formula & space group & case & theory & remark & result \\
\hline
PdNi$_3$Ge$_2$ & P4mm & - & mBEEF & - & atomic volume 12.6 Å^3/atom \\
Co$_2$MnGa & Pm$\bar{3}$m & - & PET-OMat-S (machine-learned potential) & - & atomic volume 11.7 Å^3/atom \\
Ca$_2$NbO$_4$ & I4/mmm & - & SevenNet-0 (machine-learned potential) & without LO-TO splitting & maximum zone-center phonon frequency (no LO-TO splitting) 627 cm⁻¹ \\
UFe₂Si₂ & #139 & under biaxial strain of +1.5% in the (001) plane & PBEsol & - & minimum optical phonon frequency ω$_{min}$ at the Γ point (imaginary modes negative) 97.35 cm⁻¹ \\